Simulation summary

compound & space group & case & theory & remark & result \\
\hline
CoTiGe₂ & No. 129 & v_Ti (q = 0), vs. pure elements, 32 atoms/cell & r²SCAN+SOC & doubtful: it includes the strain energy of another functional's geometry & formation enthalpy 2.89 eV \\
Pb5CdS6 & P-3m1 & (10-10) surface, 10.7 Å film & LDA & doubtful: it includes the strain energy of another functional's geometry & surface formation energy 0.59 J/m² \\
TiZr₂S₆ & No. 164 & v_Ti (q = 0), calculated in a cell of 36 atoms & LDA & doubtful: the moment doesn't fit the electron count, so bands are partly filled on this k-mesh & total spin moment per cell 0.622 μB; largest single-site spin moment (m_max) 0.128 μB \\
IrPtGeSi₃ & No. 8 & - & HSE06 & - & electronic density of states near the Fermi level (within about 0.4 eV) 0.180 states/eV per atom \\
SnPdRhHf & No. 216 & - & PBEsol & - & electronic density of states near the Fermi level (within about 0.4 eV) 0.576 states/eV per atom \\
ilmenite-type ZnSiO3 & R-3 & - & PBEsol & - & calculated bandgap energy 3.92 eV \\
Al₃NiTi₂(101̄0) surface & No. 194 & 8.8-Å-thick slab & LDA & - & net spin moment 0.09 μB/atom \\
gamma-AlTi & - & Sn_Ti, 1 out of 16 & r²SCAN+SOC & doubtful: it includes the strain energy of another functional's geometry & ΔE_sub 1.08 eV \\